Relaxed structures from a DFT study of Mn substituting for Si at the Σ5 (310)[001] symmetric tilt grain boundary in fluorite NiSi2

They can include metastable forms and reference structures, such as a clean host or a free molecule. Learned potentials proposed many of the starting structures, and made any amorphous part.

A periodic cell (MnNi56Si111, net moment 4.6 μB), relaxed in r2SCAN with the first 26 atoms held:
168
Lattice="5.3861 8.5162 0 -5.3861 8.5162 0 0 0 24.5604" pbc="T T T"
Ni -2.555 5.174 0.981
Ni 2.831 5.174 0.981
Si -3.897 9 1.099
Si 1.489 9.001 1.099
Si -1.43 9.138 1.162
Si 3.956 9.138 1.162
Ni 0.074 2.162 1.95
Ni 0.074 10.678 1.95
Ni -0.148 6.167 22.592
Ni -0.148 14.683 22.592
Si -3.992 10.443 22.722
Si 1.394 10.443 22.722
Si -1.388 10.543 22.737
Si 3.998 10.544 22.737
Si -1.474 4.523 23.595
Si -1.474 13.039 23.595
Si 1.407 4.787 23.678
Ni -2.56 8.873 23.684
Ni 2.826 8.874 23.684
Si 1.407 13.303 23.678
Ni -4.142 7.049 24.383
Si -1.248 7.027 24.362
Ni 1.244 7.049 24.383
Si 4.138 7.027 24.362
Si 0.133 2.947 24.469
Si 0.133 11.463 24.469
Si -3.948 6.648 2.03
Si 1.436 6.647 2.03
Si -1.295 6.66 2.139
Si 4.091 6.661 2.139
Si -1.29 3.99 2.631
Si 1.471 3.996 2.639
Si -1.29 12.507 2.63
Si 1.471 12.512 2.639
Ni -2.601 8.311 3.022
Ni 2.782 8.312 3.022
Ni 0.088 5.717 3.652
Si -3.968 10.015 3.687
Si -1.24 10.016 3.72
Si 1.415 10.014 3.69
Si 4.145 10.017 3.717
Ni 0.09 14.234 3.651
Ni -2.605 11.722 4.5
Ni 2.779 11.72 4.504
Si -3.972 7.411 4.585
Si -1.238 7.432 4.629
Si 1.41 7.412 4.584
Si 4.149 7.433 4.625
Si -1.268 4.874 5.325
Si 1.439 4.871 5.32
Si -1.266 13.391 5.322
Si 1.44 13.39 5.32
Ni 0.109 0.615 5.43
Ni 0.106 9.131 5.44
Si -1.265 2.311 6.204
Si -3.92 10.829 6.209
Si -1.267 10.832 6.204
Si 1.467 10.828 6.214
Ni -2.618 6.555 6.269
Ni 2.767 6.554 6.261
Ni 0.091 4.013 6.993
Ni 0.093 12.535 6.995
Si -3.954 8.263 7.115
Si -1.253 8.259 7.118
Si 1.434 8.257 7.12
Si 4.135 8.257 7.105
Si -1.254 5.676 7.915
Si 1.412 5.686 7.915
Ni -2.573 9.947 7.922
Ni 2.823 9.938 7.923
Si -1.256 14.198 7.909
Si 1.413 14.204 7.923
Si 1.454 3.15 8.688
Si -1.235 3.154 8.715
Si -1.237 11.67 8.709
Si 1.469 11.665 8.676
Ni 0.055 7.375 8.786
Ni 0.051 15.902 8.778
Ni -2.592 4.807 9.562
Ni 2.788 4.812 9.553
Si -3.959 9.089 9.598
Si 1.443 9.071 9.599
Si -1.289 9.113 9.797
Si 4.092 9.119 9.817
Ni 0.157 2.356 10.317
Ni 0.18 10.858 10.288
Si 4.005 6.581 10.449
Si -3.985 6.481 10.455
Si 1.391 6.475 10.477
Si -1.377 6.573 10.464
Si 1.487 4.005 11.314
Si -1.357 12.248 11.348
Si 1.486 12.501 11.307
Si -1.384 3.74 11.415
Ni 2.573 8.145 11.422
Ni -2.815 8.151 11.389
Si -4.075 10.018 12.058
Ni -1.206 9.97 12.068
Si 1.252 9.998 12.079
Ni 4.163 9.985 12.113
Si -0.104 5.566 12.245
Si -0.1 14.089 12.192
Ni -2.735 11.757 13.122
Ni 2.558 11.86 13.258
Si -3.972 7.939 13.439
Si 3.901 8.029 13.394
Si -1.513 8.062 13.36
Si 1.414 7.889 13.453
Ni -0.171 6.474 14.228
Ni -0.049 14.879 14.232
Si -1.402 10.377 14.295
Si 3.937 10.378 14.319
Si -4.081 10.443 14.42
Si 1.313 10.37 14.422
Mn 1.286 4.545 14.786
Si -1.438 4.539 14.932
Si -1.486 13.04 14.906
Si 1.308 13.05 14.909
Ni 2.599 8.707 15.3
Ni -2.807 8.77 15.294
Ni -0.069 11.321 15.924
Ni -0.143 2.742 15.961
Si -4.134 7.037 15.999
Si 1.241 6.972 15.977
Si 3.984 7.023 15.972
Si -1.453 7.06 15.98
Ni -2.783 5.32 16.786
Ni 2.663 5.343 16.835
Si -4.159 9.611 16.912
Si -1.409 9.629 16.855
Si 1.245 9.589 16.899
Si 3.963 9.592 16.876
Si -1.442 3.646 17.603
Si 1.272 3.657 17.552
Si -1.42 12.164 17.596
Si 1.273 12.157 17.603
Ni -0.104 7.902 17.711
Ni -0.088 16.41 17.728
Si -1.454 6.199 18.483
Si 1.282 6.209 18.485
Ni -2.753 10.483 18.54
Si -1.44 14.722 18.518
Si 1.275 14.712 18.492
Ni 2.613 10.472 18.551
Ni -0.079 4.502 19.27
Ni -0.07 13.004 19.29
Si -4.111 8.774 19.385
Si -1.425 8.772 19.393
Si 1.256 8.763 19.389
Si 3.962 8.769 19.395
Si -1.401 2.829 20.189
Si 1.269 2.844 20.175
Ni -2.801 7.082 20.206
Ni 2.58 7.093 20.221
Si -1.401 11.341 20.195
Si 1.267 11.345 20.203
Ni -0.038 1.133 21.049
Si -1.438 5.363 20.965
Si 1.247 5.357 20.99
Si -1.443 13.88 20.969
Si 1.255 13.869 20.998
Ni -0.046 9.641 21.059
Ni -2.776 12.219 21.836
Ni 2.618 12.218 21.841
Si -1.417 7.942 21.877
Si 3.972 7.95 21.881
Si -4.078 7.909 22.081
Si 1.307 7.909 22.088

A periodic cell (MnNi56Si111, net moment 2.5 μB), relaxed in r2SCAN with the first 26 atoms held:
168
Lattice="5.3861 8.5162 0 -5.3861 8.5162 0 0 0 24.5604" pbc="T T T"
Ni -2.555 5.174 0.981
Ni 2.831 5.174 0.981
Si -3.897 9 1.099
Si 1.489 9.001 1.099
Si -1.43 9.138 1.162
Si 3.956 9.138 1.162
Ni 0.074 2.162 1.95
Ni 0.074 10.678 1.95
Ni -0.148 6.167 22.592
Ni -0.148 14.683 22.592
Si -3.992 10.443 22.722
Si 1.394 10.443 22.722
Si -1.388 10.543 22.737
Si 3.998 10.544 22.737
Si -1.474 4.523 23.595
Si -1.474 13.039 23.595
Si 1.407 4.787 23.678
Ni -2.56 8.873 23.684
Ni 2.826 8.874 23.684
Si 1.407 13.303 23.678
Ni -4.142 7.049 24.383
Si -1.248 7.027 24.362
Ni 1.244 7.049 24.383
Si 4.138 7.027 24.362
Si 0.133 2.947 24.469
Si 0.133 11.463 24.469
Si -3.953 6.646 2.034
Si 1.437 6.648 2.033
Si -1.302 6.665 2.143
Si 4.089 6.662 2.144
Si -1.292 3.993 2.637
Si 1.469 4 2.642
Si -1.291 12.509 2.636
Si 1.468 12.516 2.645
Ni -2.612 8.316 3.024
Ni 2.783 8.318 3.023
Ni 0.084 5.725 3.655
Si -3.976 10.02 3.699
Si -1.247 10.026 3.719
Si 1.414 10.021 3.694
Si 4.142 10.025 3.725
Ni 0.084 14.236 3.661
Ni -2.612 11.729 4.507
Ni 2.775 11.728 4.511
Si -3.985 7.423 4.592
Si -1.243 7.441 4.629
Si 1.405 7.425 4.586
Si 4.146 7.444 4.634
Si -1.27 4.882 5.33
Si 1.435 4.882 5.326
Si -1.272 13.399 5.343
Si 1.431 13.393 5.341
Ni 0.098 9.147 5.432
Ni 0.099 0.631 5.458
Si -1.278 2.331 6.227
Si 1.466 2.329 6.23
Si -1.277 10.84 6.218
Si 1.457 10.843 6.227
Ni -2.626 6.566 6.266
Ni 2.759 6.573 6.266
Ni 0.089 4.038 7.016
Ni 0.078 12.536 7.019
Si -3.956 8.265 7.134
Si -1.265 8.277 7.104
Si 1.426 8.285 7.115
Si 4.116 8.27 7.133
Si -1.258 5.709 7.914
Si 1.41 5.718 7.922
Ni -2.573 9.951 7.95
Ni 2.796 9.961 7.949
Si -1.27 14.216 7.929
Si 1.411 14.217 7.938
Si -1.231 3.151 8.739
Si 1.446 3.151 8.706
Si 1.445 11.688 8.729
Ni 0.045 7.433 8.778
Si -1.224 11.666 8.765
Ni 0.043 15.899 8.787
Ni -2.582 4.819 9.543
Ni 2.774 4.818 9.553
Si -3.972 9.068 9.608
Si 1.42 9.107 9.633
Si 4.097 9.114 9.799
Si -1.289 9.175 9.837
Ni 0.174 2.339 10.352
Si 1.394 6.498 10.438
Si -1.38 6.593 10.424
Ni 0.199 10.936 10.439
Si -4.078 6.465 10.55
Si -1.256 14.98 10.588
Si 1.471 4.009 11.319
Si -1.423 3.759 11.369
Ni -2.802 8.118 11.401
Ni 2.642 8.077 11.385
Si -1.401 12.493 11.361
Si 1.458 12.73 11.384
Ni 3.972 10.049 12.041
Si -3.918 10.068 12.03
Ni -1.452 10.092 12.045
Si 1.571 10.079 12.024
Si -0.112 5.575 12.184
Mn 0.007 12.021 13.207
Si 3.964 7.999 13.332
Ni -2.799 11.935 13.289
Ni 2.651 11.933 13.31
Si -3.984 7.858 13.395
Si 1.444 7.942 13.412
Si -1.474 8.057 13.365
Ni -0.051 6.379 14.222
Si -1.492 10.329 14.314
Si 3.993 10.353 14.283
Ni -0.058 14.85 14.263
Si 1.374 10.336 14.406
Si -4.096 10.367 14.37
Si -1.414 4.534 14.938
Si 1.299 4.541 14.91
Si -1.478 13.09 14.927
Si 1.362 13.104 14.935
Ni -2.811 8.7 15.28
Ni 2.653 8.703 15.292
Ni -0.058 2.801 15.918
Si -1.41 7.023 15.95
Ni -0.074 11.281 15.903
Si -4.141 7.003 15.992
Si 1.27 7.019 15.98
Si 3.994 7.001 15.961
Ni -2.758 5.311 16.785
Ni 2.619 5.308 16.78
Si -1.406 9.604 16.84
Si -4.137 9.598 16.895
Si 1.258 9.592 16.883
Si 4.002 9.619 16.855
Si -1.419 3.638 17.586
Si 1.289 3.635 17.594
Si 1.275 12.147 17.58
Si -1.412 12.15 17.577
Ni -0.09 7.894 17.695
Ni -0.09 16.409 17.715
Si -1.442 6.203 18.494
Si 1.28 6.202 18.484
Ni -2.744 10.472 18.53
Ni 2.633 10.475 18.528
Si -1.452 14.714 18.486
Si 1.288 14.716 18.484
Ni -0.072 4.491 19.263
Ni -0.073 13.01 19.26
Si -4.112 8.768 19.383
Si -1.412 8.766 19.388
Si 1.269 8.767 19.377
Si 3.966 8.767 19.39
Si -1.399 2.825 20.189
Si 1.278 2.832 20.183
Ni -2.795 7.083 20.203
Ni 2.584 7.082 20.201
Si -1.394 11.341 20.19
Si 1.274 11.349 20.185
Ni -0.037 1.129 21.048
Si -1.435 5.36 20.964
Si 1.25 5.354 20.992
Ni -0.034 9.642 21.049
Si -1.435 13.876 20.961
Si 1.25 13.87 20.989
Ni -2.77 12.218 21.833
Ni 2.614 12.219 21.834
Si -1.413 7.947 21.878
Si 3.97 7.946 21.875
Si -4.075 7.908 22.081
Si 1.311 7.908 22.084

A periodic cell (MnNi56Si111, net moment 4.3 μB), relaxed in r2SCAN with the first 26 atoms held:
168
Lattice="5.3861 8.5162 0 -5.3861 8.5162 0 0 0 24.5604" pbc="T T T"
Ni -2.555 5.174 0.981
Ni 2.831 5.174 0.981
Si -3.897 9 1.099
Si 1.489 9.001 1.099
Si -1.43 9.138 1.162
Si 3.956 9.138 1.162
Ni 0.074 2.162 1.95
Ni 0.074 10.678 1.95
Ni -0.148 6.167 22.592
Ni -0.148 14.683 22.592
Si -3.992 10.443 22.722
Si 1.394 10.443 22.722
Si -1.388 10.543 22.737
Si 3.998 10.544 22.737
Si -1.474 4.523 23.595
Si -1.474 13.039 23.595
Si 1.407 4.787 23.678
Ni -2.56 8.873 23.684
Ni 2.826 8.874 23.684
Si 1.407 13.303 23.678
Ni -4.142 7.049 24.383
Si -1.248 7.027 24.362
Ni 1.244 7.049 24.383
Si 4.138 7.027 24.362
Si 0.133 2.947 24.469
Si 0.133 11.463 24.469
Si -3.95 6.646 2.031
Si 1.44 6.648 2.024
Si -1.298 6.667 2.135
Si 4.096 6.654 2.136
Si -1.291 3.988 2.629
Si 1.475 3.993 2.638
Si -1.289 12.504 2.631
Si 1.466 12.509 2.632
Ni -2.608 8.315 3.022
Ni 2.792 8.303 3.012
Ni 0.091 5.718 3.629
Ni 0.089 14.227 3.649
Si -3.969 10.022 3.705
Si -1.237 10.013 3.718
Si 1.42 10.001 3.675
Si 4.143 10.012 3.715
Ni -2.596 11.721 4.496
Ni 2.764 11.708 4.478
Si -3.984 7.416 4.582
Si -1.235 7.426 4.617
Si 1.425 7.397 4.575
Si 4.154 7.431 4.624
Si -1.287 4.876 5.284
Si 1.442 4.875 5.311
Si -1.264 13.386 5.331
Si 1.441 13.379 5.313
Ni 0.101 0.621 5.425
Ni 0.126 9.113 5.415
Si -1.28 2.317 6.198
Ni -2.628 6.55 6.243
Si -3.913 10.839 6.239
Si -1.249 10.822 6.199
Si 1.464 10.822 6.203
Ni 2.781 6.556 6.262
Ni 0.037 4.052 6.926
Ni 0.103 12.53 6.99
Si -1.223 8.222 7.091
Si 1.439 8.243 7.117
Si -3.938 8.273 7.104
Si 4.139 8.272 7.108
Si 1.432 5.647 7.926
Si -1.259 5.686 7.906
Ni -2.491 9.878 7.898
Ni 2.802 9.944 7.923
Si -1.227 14.211 7.913
Si 1.416 14.214 7.909
Si -1.205 3.166 8.707
Mn 1.462 3.153 8.708
Si -1.255 11.678 8.715
Si 1.458 11.672 8.686
Ni 0.074 7.37 8.78
Ni 0.076 15.933 8.77
Ni -2.604 4.822 9.557
Ni 2.879 4.89 9.603
Si -3.941 9.146 9.579
Si 1.425 9.081 9.6
Si -1.274 9.116 9.805
Si 4.063 9.109 9.808
Ni 0.173 10.871 10.32
Ni 0.065 2.298 10.383
Si -3.974 6.512 10.448
Si -1.367 6.585 10.447
Si 1.423 6.485 10.458
Si 4.045 6.631 10.463
Si 1.492 3.967 11.249
Si 1.482 12.531 11.312
Si -1.418 3.739 11.417
Ni -2.804 8.175 11.405
Ni 2.568 8.16 11.423
Si -1.372 12.259 11.411
Si -4.16 9.994 12.101
Ni -1.204 9.987 12.112
Si 1.31 10.032 12.076
Si -0.089 5.549 12.185
Ni 4.1 9.988 12.162
Si -0.095 14.106 12.207
Ni -2.827 11.853 13.241
Ni 2.547 11.878 13.284
Si -3.943 7.891 13.445
Si 1.421 7.897 13.44
Si -1.476 8.034 13.381
Si 3.893 8.03 13.399
Ni -0.068 6.345 14.231
Ni -0.067 14.878 14.25
Si -1.434 10.39 14.312
Si 3.938 10.4 14.343
Si -4.08 10.377 14.43
Si 1.274 10.373 14.419
Si -1.469 4.523 14.926
Si 1.297 4.522 14.91
Si -1.472 13.039 14.916
Si 1.286 13.045 14.929
Ni -2.771 8.723 15.308
Ni 2.591 8.724 15.31
Ni -0.079 2.798 15.944
Ni -0.094 11.318 15.942
Si -4.134 7.021 16.007
Si -1.409 7.016 15.97
Si 1.241 7.011 16
Si 3.969 7.026 15.976
Ni -2.772 5.313 16.79
Ni 2.612 5.312 16.785
Si -4.14 9.6 16.911
Si -1.406 9.619 16.873
Si 1.235 9.603 16.913
Si 3.977 9.618 16.868
Si -1.431 3.646 17.608
Si 1.275 3.642 17.609
Si -1.436 12.162 17.608
Si 1.272 12.159 17.605
Ni -0.101 7.896 17.72
Ni -0.101 16.418 17.718
Si -1.458 6.201 18.497
Si 1.276 6.202 18.488
Ni 2.624 10.478 18.548
Si -1.457 14.717 18.492
Si 1.276 14.72 18.49
Ni -2.761 10.476 18.551
Ni -0.08 4.502 19.28
Ni -0.08 13.017 19.277
Si -4.123 8.769 19.392
Si -1.425 8.769 19.398
Si 1.264 8.767 19.39
Si 3.961 8.772 19.399
Si -1.402 2.828 20.197
Si 1.266 2.838 20.196
Ni -2.807 7.085 20.21
Ni 2.583 7.084 20.207
Si -1.4 11.344 20.197
Si 1.266 11.354 20.195
Si -1.443 5.366 20.97
Si 1.25 5.356 20.996
Si -1.442 13.881 20.969
Si 1.248 13.872 20.996
Ni -0.041 1.131 21.056
Ni -0.041 9.646 21.054
Ni -2.772 12.22 21.839
Ni 2.612 12.22 21.839
Si -1.417 7.945 21.878
Si 3.97 7.945 21.878
Si -4.079 7.91 22.086
Si 1.308 7.909 22.084

A periodic cell (MnNi56Si111, net moment 3.8 μB), relaxed in r2SCAN with the first 26 atoms held:
168
Lattice="5.3861 8.5162 0 -5.3861 8.5162 0 0 0 24.5604" pbc="T T T"
Ni -2.555 5.174 0.981
Ni 2.831 5.174 0.981
Si -3.897 9 1.099
Si 1.489 9.001 1.099
Si -1.43 9.138 1.162
Si 3.956 9.138 1.162
Ni 0.074 2.162 1.95
Ni 0.074 10.678 1.95
Ni -0.148 6.167 22.592
Ni -0.148 14.683 22.592
Si -3.992 10.443 22.722
Si 1.394 10.443 22.722
Si -1.388 10.543 22.737
Si 3.998 10.544 22.737
Si -1.474 4.523 23.595
Si -1.474 13.039 23.595
Si 1.407 4.787 23.678
Ni -2.56 8.873 23.684
Ni 2.826 8.874 23.684
Si 1.407 13.303 23.678
Ni -4.142 7.049 24.383
Si -1.248 7.027 24.362
Ni 1.244 7.049 24.383
Si 4.138 7.027 24.362
Si 0.133 2.947 24.469
Si 0.133 11.463 24.469
Si 1.442 6.65 2.029
Si -3.942 6.65 2.03
Si -1.29 6.659 2.138
Si 4.099 6.658 2.138
Si -1.283 3.99 2.633
Si 1.477 3.994 2.639
Si -1.283 12.507 2.629
Si 1.478 12.509 2.639
Ni -2.594 8.31 3.025
Ni 2.791 8.312 3.019
Ni 0.097 5.718 3.649
Ni 0.102 14.232 3.649
Si -3.961 10.014 3.686
Si -1.23 10.012 3.72
Si 1.425 10.016 3.687
Si 4.155 10.013 3.721
Ni -2.594 11.719 4.5
Ni 2.792 11.717 4.508
Si -3.96 7.409 4.589
Si -1.223 7.433 4.628
Si 1.424 7.41 4.583
Si 4.166 7.435 4.619
Si -1.253 4.873 5.323
Si 1.455 4.873 5.314
Si -1.248 13.385 5.319
Si 1.456 13.39 5.321
Ni 0.122 0.614 5.434
Ni 0.123 9.131 5.438
Si -1.249 2.311 6.212
Si -3.903 10.826 6.21
Si -1.252 10.83 6.203
Si 1.487 10.822 6.22
Ni -2.598 6.556 6.273
Ni 2.794 6.552 6.25
Ni 0.11 4.016 6.986
Ni 0.11 12.529 6.994
Si -3.935 8.264 7.117
Si -1.232 8.261 7.118
Si 1.464 8.259 7.11
Si 4.157 8.251 7.112
Si -1.227 5.673 7.914
Si 1.439 5.687 7.901
Ni -2.556 9.946 7.926
Ni 2.846 9.929 7.936
Si -1.23 14.201 7.904
Si 1.438 14.193 7.924
Si -1.196 3.134 8.721
Si 1.479 3.163 8.678
Si -1.225 11.677 8.71
Si 1.482 11.652 8.679
Ni 0.097 7.382 8.766
Ni 0.08 15.895 8.782
Ni 2.811 4.834 9.544
Ni -2.562 4.777 9.553
Si -3.92 9.062 9.611
Si 1.464 9.083 9.612
Si -1.257 9.104 9.776
Si 4.137 9.127 9.843
Ni 0.216 2.335 10.308
Ni 0.176 10.864 10.296
Si -3.937 6.469 10.446
Si -1.321 6.541 10.428
Si 1.433 6.505 10.47
Si 4.031 6.593 10.458
Si 1.528 3.997 11.3
Si 1.506 12.502 11.303
Si -1.357 3.694 11.423
Ni -2.713 8.096 11.363
Ni 2.614 8.188 11.439
Si -1.348 12.277 11.37
Si -3.849 10.044 11.995
Ni -1.254 10.004 12.079
Si 1.221 10.008 12.092
Si -0.068 5.542 12.195
Ni 4.321 9.979 12.207
Si -0.063 14.111 12.19
Ni -2.718 11.927 13.22
Ni 2.538 11.859 13.256
Si -3.932 7.935 13.421
Si -1.449 8.027 13.37
Si 3.934 8.051 13.427
Si 1.425 7.901 13.454
Ni -0.057 6.324 14.232
Ni -0.049 14.867 14.235
Mn 1.038 1.782 14.261
Si -1.495 10.387 14.316
Si 1.279 10.368 14.423
Si 3.908 10.43 14.376
Si 1.292 4.426 14.886
Si -1.502 4.542 14.937
Si -1.457 13.04 14.908
Si 1.284 13.049 14.923
Ni -2.722 8.682 15.289
Ni 2.587 8.717 15.309
Ni -0.085 11.311 15.935
Ni -0.178 2.875 16.035
Si -4.133 7.042 15.992
Si -1.403 6.998 15.973
Si 1.244 6.99 15.991
Si 3.978 7.026 15.952
Ni -2.803 5.324 16.81
Ni 2.619 5.31 16.774
Si -4.157 9.635 16.802
Si -1.409 9.609 16.856
Si 1.23 9.594 16.915
Si 3.954 9.636 16.88
Si 1.256 3.658 17.611
Si -1.439 12.158 17.587
Si 1.261 12.154 17.608
Si -1.474 3.667 17.67
Ni -0.097 7.885 17.725
Ni -0.114 16.436 17.7
Si -1.465 6.2 18.498
Si 1.281 6.191 18.484
Ni -2.772 10.481 18.522
Si -1.457 14.723 18.48
Si 1.25 14.738 18.485
Ni 2.594 10.471 18.574
Ni -0.083 4.517 19.314
Ni -0.094 13.017 19.276
Si -4.13 8.782 19.351
Si -1.436 8.774 19.384
Si 1.254 8.757 19.399
Si 3.954 8.773 19.393
Si -1.406 2.829 20.197
Si 1.266 2.837 20.184
Ni -2.819 7.093 20.203
Ni 2.585 7.079 20.207
Si -1.412 11.339 20.185
Si 1.245 11.354 20.205
Ni -0.04 1.131 21.047
Si -1.454 5.378 20.978
Si 1.254 5.358 21.006
Si -1.446 13.879 20.969
Si 1.243 13.874 20.988
Ni -0.056 9.641 21.057
Ni -2.772 12.214 21.838
Ni 2.607 12.222 21.838
Si -1.426 7.941 21.875
Si 3.972 7.947 21.873
Si -4.083 7.915 22.082
Si 1.304 7.908 22.079

A periodic cell (MnNi56Si111, net moment 4 μB), relaxed in r2SCAN with the first 26 atoms held:
168
Lattice="5.3861 8.5162 0 -5.3861 8.5162 0 0 0 24.5604" pbc="T T T"
Ni -2.555 5.174 0.981
Ni 2.831 5.174 0.981
Si -3.897 9 1.099
Si 1.489 9.001 1.099
Si -1.43 9.138 1.162
Si 3.956 9.138 1.162
Ni 0.074 2.162 1.95
Ni 0.074 10.678 1.95
Ni -0.148 6.167 22.592
Ni -0.148 14.683 22.592
Si -3.992 10.443 22.722
Si 1.394 10.443 22.722
Si -1.388 10.543 22.737
Si 3.998 10.544 22.737
Si -1.474 4.523 23.595
Si -1.474 13.039 23.595
Si 1.407 4.787 23.678
Ni -2.56 8.873 23.684
Ni 2.826 8.874 23.684
Si 1.407 13.303 23.678
Ni -4.142 7.049 24.383
Si -1.248 7.027 24.362
Ni 1.244 7.049 24.383
Si 4.138 7.027 24.362
Si 0.133 2.947 24.469
Si 0.133 11.463 24.469
Si -3.959 6.646 2.029
Si 1.428 6.647 2.034
Si -1.306 6.668 2.143
Si 4.074 6.671 2.141
Si -1.297 3.996 2.629
Si 1.458 4.003 2.645
Si -1.301 12.508 2.635
Si 1.461 12.521 2.636
Ni -2.62 8.318 3.02
Ni 2.769 8.321 3.025
Ni 0.067 14.24 3.647
Ni 0.072 5.726 3.662
Si -3.984 10.019 3.701
Si -1.263 10.031 3.713
Si 1.404 10.024 3.694
Si 4.131 10.03 3.72
Ni -2.629 11.73 4.513
Ni 2.766 11.74 4.498
Si -4.003 7.427 4.581
Si -1.264 7.442 4.63
Si 1.387 7.429 4.587
Si 4.129 7.442 4.632
Si -1.29 4.892 5.339
Si 1.416 4.883 5.338
Si -1.295 13.411 5.324
Si 1.414 13.401 5.317
Ni 0.084 0.626 5.447
Ni 0.075 9.15 5.433
Si -1.288 2.335 6.206
Si 1.436 2.329 6.232
Si -1.295 10.845 6.22
Si 1.433 10.858 6.198
Ni -2.664 6.572 6.263
Ni 2.74 6.576 6.27
Ni 0.067 4.031 7.025
Ni 0.059 12.557 6.99
Si -3.985 8.284 7.145
Si -1.307 8.284 7.098
Si 1.393 8.278 7.114
Si 4.099 8.281 7.125
Si -1.305 5.693 7.911
Si 1.384 5.711 7.933
Ni -2.603 9.969 7.947
Ni 2.774 9.979 7.899
Si -1.287 14.222 7.927
Si 1.368 14.232 7.929
Si -1.274 3.171 8.741
Si 1.428 3.166 8.739
Si -1.268 11.704 8.72
Si 1.422 11.692 8.68
Ni -0.016 7.402 8.753
Ni 0.012 15.931 8.811
Ni -2.65 4.841 9.566
Ni 2.77 4.844 9.579
Si -3.976 9.115 9.65
Si 1.348 9.111 9.551
Si -1.334 9.152 9.841
Si 4.019 9.15 9.778
Ni 0.134 10.912 10.313
Ni 0.131 2.362 10.354
Si 1.341 6.474 10.432
Si -1.412 6.608 10.448
Si -4.036 6.502 10.487
Si 3.97 6.624 10.523
Ni 2.467 8.167 11.3
Si 1.448 12.546 11.344
Si -1.44 3.806 11.385
Si 1.489 3.949 11.378
Ni -2.84 8.159 11.431
Si -1.401 12.271 11.399
Si 1.354 10.052 12.035
Ni 3.864 10.099 11.972
Ni -1.128 9.97 12.132
Si 0.699 1.154 12.227
Si -0.119 5.592 12.186
Si -0.151 14.103 12.275
Mn 4.153 7.892 13.213
Ni 2.58 11.878 13.289
Ni -2.678 12.047 13.343
Si 1.536 7.877 13.399
Si -1.49 8.05 13.371
Si -3.961 7.758 13.485
Ni -0.059 6.381 14.223
Si 3.993 10.345 14.241
Si -1.422 10.412 14.306
Si -3.994 10.458 14.322
Si 1.3 10.337 14.39
Ni 0.091 14.655 14.389
Si -1.418 4.51 14.908
Si 1.334 4.561 14.915
Si 1.386 12.924 15.003
Si -1.383 13.004 15.029
Ni -2.769 8.74 15.279
Ni 2.652 8.705 15.267
Ni -0.046 2.805 15.886
Si 4.022 7.002 15.914
Si -4.062 7.007 16.046
Si -1.393 7.026 15.963
Si 1.285 7.014 15.983
Ni -0.045 11.225 15.979
Ni -2.702 5.291 16.82
Ni 2.631 5.311 16.803
Si 4.015 9.614 16.826
Si 1.294 9.546 16.902
Si -4.131 9.609 16.861
Si -1.392 9.577 16.875
Si -1.372 3.618 17.598
Si 1.29 3.633 17.593
Si -1.409 12.14 17.599
Si 1.312 12.138 17.607
Ni -0.074 7.864 17.719
Ni -0.074 16.416 17.704
Si -1.417 6.178 18.516
Si 1.297 6.181 18.498
Ni -2.753 10.466 18.535
Ni 2.664 10.464 18.535
Si -1.434 14.724 18.48
Si 1.305 14.709 18.485
Ni -0.048 4.47 19.294
Ni -0.062 13.012 19.265
Si -4.109 8.766 19.382
Si -1.41 8.759 19.384
Si 1.284 8.764 19.38
Si 3.988 8.759 19.389
Si -1.384 2.814 20.2
Si 1.289 2.817 20.198
Ni -2.792 7.081 20.207
Ni 2.597 7.083 20.208
Si -1.392 11.342 20.188
Si 1.287 11.344 20.18
Si -1.43 5.353 20.966
Si 1.264 5.353 21
Ni -0.032 9.644 21.043
Si -1.428 13.876 20.959
Si 1.256 13.869 20.994
Ni -0.029 1.118 21.06
Ni -2.761 12.217 21.839
Ni 2.617 12.215 21.835
Si -1.41 7.949 21.877
Si 3.975 7.944 21.878
Si -4.07 7.903 22.083
Si 1.314 7.907 22.082
